First-principles data

When the reaction HfCl* + F* + HCl(g) → HfCl2* + HF(g) at a top Hf atom (originally bonded to 6 F; already out on the surface, 6.3 Å from its lattice site) on fluorinated m-HfO₂(1̄11) with 18.3 F/nm² (restructured surface, 1.31 nm² supercell) is calculated with RPBE//r²SCAN+rVV10 (remark: not checked against measurements; the surface has many rebuilt forms, and lower ones may exist; the surface is metastable, as it has a lower form), the reaction energy of the ligand's uptake is 0.32 eV. We ran HSE06-D3(BJ)//r²SCAN+rVV10 on the reaction Zr(HCOO)2* + F* + HCOOH(g) → Zr(HCOO)3* + HF(g) at the added Zr atom (originally bonded to 6 F) on β-ZrF4(100) with one added ZrF4 unit (1.54 nm² cell) (remark: not checked against measurements) and found that its reaction energy of the ligand's uptake is -0.18 eV.